compound	symmetry	case	theory	quadrupole coupling eQVzz/h of ¹¹⁵In [MHz]	net spin on the atom (in its Voronoi cell) [electrons]
bixbyite In2O3	Ia-3	Os on In's site, charge +3, spin 1, on the In site with 6 O at a mean 2.19 Å, about C2 symmetry, nucleus: In with 6 O at 2.10 to 2.38 Å, 3.92 Å from the atom with the most spin, mean of 2 alike	r2SCAN on HSE06 geometries	-167	0.001